DFT results

r²SCAN predicts that rhombohedral B2 Ba1 O4 (No. 167) has a hole mass (in the ab plane) of 2.3 m_e and a hole mass (along c) of 43 m_e.